1. Mg1 Se3 Zn2 [Cc, no. 9], (101) face: r2SCAN surface energy γ 0.46 J m-2
2. PdIn [Pm-3m]: r2SCAN G 35 GPa, modulus of elasticity in tension 97 GPa
3. C3 Mo2 Pu2 [C2/m, no. 12]: r2SCAN G 96 GPa, modulus of elasticity in tension 237 GPa
4. Gd2MgNi2 [P4/mbm]: r2SCAN G 28 GPa, modulus of elasticity in tension 74 GPa